{"formula": "tetragonal Mo8C3P", "sg": "P422", "xc": "r2SCAN", "formation energy from the elements [eV/atom]": 0.11}
{"formula": "trigonal Rb4K2AsBi", "sg": "P3m1", "xc": "SCAN+rVV10", "formation energy from the elements [eV/atom]": -0.39}
{"formula": "La4Zn2O", "sg": "I4/mmm", "xc": "r2SCAN", "formation energy from the elements [eV/atom]": -1.04}
{"formula": "InAl2", "sg": "P-3m1", "xc": "LDA", "formation energy from the elements [eV/atom]": 0.15}
{"formula": "trigonal Ti2MoAl8Ni", "sg": "P3m1", "xc": "PBEsol", "formation energy from the elements [eV/atom]": -0.28}
{"formula": "tetragonal Ta2WMo", "sg": "P4/mmm", "xc": "r2SCAN", "formation energy from the elements [eV/atom]": -0.14}
{"formula": "Rh2AgZn3", "sg": "P4/mmm", "xc": "WC", "remark": "doubtful: it includes the strain energy of another functional's geometry", "formation energy from the elements [eV/atom]": -0.31}
{"formula": "monoclinic Pd3NiSe8", "sg": "C2/m", "case": "nanosheet, thickness 1 layer", "xc": "MACE-MPA-0 (machine-learned potential)", "remark": "doubtful: it includes the strain energy of another functional's geometry", "formation energy from the elements [eV/atom]": -0.22}